First-principles data

Q: What does r2SCAN+rVV10 give for F8Ge2Sn [C2/m] (remark: elastically unstable)?
A: The stiffness matrix element C44 is 0.2 GPa, the stiffness matrix element C55 is 12.0 GPa, the stiffness matrix element C66 is 0.2 GPa, the stiffness matrix element C15 is 1.4 GPa, the stiffness matrix element C25 is 5.9 GPa and the stiffness matrix element C35 is 1.1 GPa.

Task: estimate the r2SCAN+rVV10 result for HgC4N2H4Cl2 [C2/m].
Answer: stiffness matrix element C44 3.5 GPa, stiffness matrix element C55 8.7 GPa, stiffness matrix element C66 6.9 GPa, stiffness matrix element C15 -6.4 GPa, stiffness matrix element C25 -0.5 GPa and stiffness matrix element C35 -1.7 GPa

Q: What does r²SCAN give for arsenopyrite-type AsFeSe?
A: The stiffness matrix element C11 is 294 GPa, the stiffness matrix element C12 is 54.6 GPa, the stiffness matrix element C13 is 57.5 GPa, the stiffness matrix element C22 is 331 GPa, the stiffness matrix element C23 is 44.0 GPa and the stiffness matrix element C33 is 294 GPa.

Q: What does r2SCAN+rVV10 give for GeP4Rb4S12 [C2/c]?
A: The stiffness matrix element C44 is 5.7 GPa, the stiffness matrix element C55 is 10.0 GPa, the stiffness matrix element C66 is 6.5 GPa, the stiffness matrix element C15 is 0.9 GPa, the stiffness matrix element C25 is 1.7 GPa and the stiffness matrix element C35 is 1.7 GPa.

Q: What does r²SCAN give for the gallium tin iridium sulfide GaSnIrS2 [Cm]?
A: The stiffness matrix element C44 is 58.7 GPa, the stiffness matrix element C55 is 84.6 GPa, the stiffness matrix element C66 is 49.2 GPa, the stiffness matrix element C15 is 18.5 GPa, the stiffness matrix element C25 is -29.3 GPa and the stiffness matrix element C35 is 21.3 GPa.

Q: What does r²SCAN give for TbNiSi2 [Cmcm]?
A: The stiffness matrix element C44 is 94.6 GPa, the stiffness matrix element C55 is 73.8 GPa and the stiffness matrix element C66 is 85.6 GPa.

Q: What does r²SCAN give for the iron ruthenium telluride FeRuTe4 [P2/m]?
A: The stiffness matrix element C44 is 55.5 GPa, the stiffness matrix element C55 is 99.5 GPa, the stiffness matrix element C66 is 83.7 GPa, the stiffness matrix element C15 is 2.8 GPa, the stiffness matrix element C25 is 10.7 GPa and the stiffness matrix element C35 is -10.7 GPa.

Q: What does r²SCAN give for half-Heusler BiHoNi?
A: The stiffness matrix element C11 is 187 GPa, the stiffness matrix element C12 is 43.0 GPa and the stiffness matrix element C44 is 48.7 GPa.